Computed values

According to ωB97M-V/C-PCM//B3LYP-D4, the Ge-H cleavage reaction between the OH⁻ anion and SiGe in aqueous media (cluster model: Ge(SiH3)2(OH)-H) (3 additional explicit H₂O, etchant at 1 mol L⁻¹, associative reaction path) (remark: this method missed its lab check; rough, as its top isn't a saddle; ωB97M-V's barriers for Ge and SiGe are far above those from measured etch rates) has a Gibbs energy barrier at 25 °C (largest rise from the reactants or any minimum reached first) of 90.2 kJ/mol and a log10 of the Eyring rate per bond in s⁻¹ (25 °C, 1 mol/L of etchant) of -3.0.

At the PBEsol level, Mo_6 supported on single-layer h-BN (lowest-energy isomer identified, without surface reaction) (remark: the same calculation in r2SCAN+rVV10 missed its lab check) shows a binding energy per atom against isolated adatoms (positive if bound) of 3.99 eV, an energy to detach one atom as an isolated adatom of 5.72 eV, an energy per atom relative to the bulk metal of 2.97 eV, a binding energy per atom against free atoms (positive if bound) of 4.15 eV, an energy to split into adsorbed clusters of 4 and 2 atoms of 5.92 eV and an energy to split into adsorbed clusters of 3 and 3 atoms of 6.67 eV.

At the PBE0-D3(BJ) level, gaseous Hf(hmds)(OMe)3 (hmds: bis(trimethylsilyl)amido) shows a dipole moment of 1.10 D, a HOMO energy of -6.72 eV, a computed HOMO-LUMO gap of 6.39 eV, a zero-point energy of 925.9 kJ/mol, a standard entropy at 298 K of 792 J/(mol K) and a harmonic wavenumber of the strongest infrared band of 1226 cm-1.

According to RPBE, the (33-65)[1-100] symmetric tilt grain boundary in hcp Ru (remark: not checked against measurements; the work of separation may be too high; may not be converged) has a work of separation of 4.29 J/m².

According to LAK on r²SCAN geometries, an O atom (bonded to 2 In and 1 Ga; 3.30 Å from the defect) at an O vacancy (charge 0; the missing O was bonded to 3 In and 1 Zn; nearest metals In at 1.8 Å, In at 2.0 Å, Zn at 2.1 Å, In at 2.6 Å and Ga at 3.3 Å) in amorphous oxide with a metal composition of In:Ga:Zn = 2:1:1 (remark: such values missed their lab check; a learned potential made the glass) has a quadrupole coupling C_Q of ¹⁷O of 5.04 MHz.

At the rev-vdW-DF2 level, a 180°-twisted ZrSe2 bilayer with AbC AcB stacking (layers pressed together at 4 GPa, registry given from bottom to top, anions as capital letters) (remark: not checked against measurements; sensitive to the choice of valence shells) shows an interlayer spacing between the facing atomic planes of 2.709 Å.

According to r²SCAN+rVV10, the Ru/o-Hf0.5Zr0.5O2/Ru stack in short circuit ((111)-oriented Pca2_1 film, (0001)-oriented metal) (6 cation planes thick, ordered alloy, hcp Ru strained to fit the film, abrupt single-domain model, polarization counted from cubic fluorite, polarized from bottom to top, with one O vacancy just above cation plane 1 from the bottom (by its place in the cubic fluorite), on a site that is fourfold in the bulk, one per 45 Å², neutral cell, planes counted from the interface that the polarization points away from) (remark: not checked against measurements) has a mean cation Bader charge in cation plane 1 of 2.49 e, a mean cation Bader charge in cation plane 2 of 2.66 e, a mean cation Bader charge in cation plane 3 of 2.67 e, a mean cation Bader charge in cation plane 4 of 2.67 e, a mean cation Bader charge in cation plane 5 of 2.67 e and a mean cation Bader charge in cation plane 6 of 2.51 e.

At the rev-vdW-DF2 level, *Nb(CH3O)2 → *Nb(CH3O) + *CH3O on the Si-terminated (10-12) facet of NbSi2 (remark: this method puts whole depositions too far uphill) shows a reaction energy (each species adsorbed separately) of -0.32 eV.

According to PBE0-D3(BJ)//ωB97X-D3(BJ), the gas-phase dissociative ionization e⁻ + GaFCl2 → GaFCl⁺ + Cl + 2 e⁻ (remark: not checked against measurements) has a thermochemical threshold energy at 0 K of 12.73 eV.

At the transition-state theory on rev-vdW-DF2//r²SCAN+rVV10 level, the reaction benzaldehyde → C7H5O* + H* (by C-H scission, on the surface's metal atoms) on bare TiN(100) surface (cell footprint 1.16 nm², gas pressure set to 10 Pa) (remark: this method missed its lab check on sticking probabilities; the product is barely a minimum) shows a log10 of the reverse rate constant in s⁻¹ (250 °C) of 12.8.

At the LAK level, Lu3BC3 (Cmcm, orthorhombic) (crystal structure from r²SCAN, cell edges a, b, c in order of increasing length) shows a ballistic conductance per area (across the (001) plane) of 0.101 ×10¹⁵ S/m², a ballistic conductance per area (across the (100) plane) of 0.113 ×10¹⁵ S/m², a ballistic conductance per area (across the (010) plane) of 0.114 ×10¹⁵ S/m², a ballistic conductance per area (across the (110) plane) of 0.121 ×10¹⁵ S/m², a ballistic conductance per area (across the (101) plane) of 0.115 ×10¹⁵ S/m² and a ballistic conductance per area (across the (011) plane) of 0.116 ×10¹⁵ S/m².

According to PBEsol, w-MgSe with a 180° domain wall on (10-10) (IDB* zigzag inversion domain boundary, +3% biaxial strain perpendicular to the c axis) (remark: not checked against measurements) has a wall energy of 53.1 mJ/m², a barrier for the whole wall to move one step of 105.2 mJ/m² and a change in polarization across the wall of 87.7 μC/cm².